First-principles data

According to rVV10, FeNiS2 (#115) has a bulk modulus of 40 GPa.